AgAuHgO4 (silver gold mercury oxide) in P-1
functional: optB88-vdW
remark: doubtful: it includes the strain energy of another functional's geometry
enthalpy of mixing ΔH_mix from the I41/a end members Ag2HgO4 and Au2HgO4: -3.835 meV/atom